DFT results

Q: What does rev-vdW-DF2 give for P in place of one Ti atom 4.5 Å below the Ti(0001) surface (remark: magnetic, but relaxed without spin)?
A: The height of P above the clean surface's top atoms is -4.54 Å, the displacement of P from the lattice site is 0.01 Å, the distance from P to the nearest Ti is 2.73 Å, the Bader charge of P is -1.78 e and the largest displacement of a host atom is 0.28 Å.

Task: estimate the rev-vdW-DF2 result for subsurface P_i in TiSi2(111) (C54 phase, Si termination) (axes a < b < c, 1.5 P atoms/nm², most stable site up to 2.15 Å deep) (remark: the clean surface is partly reconstructed; a host atom moved far off its site; metastable, as a structure with a displaced host atom lies over 1 eV lower).
Answer: height of P above the clean surface's top atoms -2.62 Å, distance from P to the nearest Si 2.22 Å, distance from P to the nearest Ti 2.37 Å and Bader charge of P -1.26 e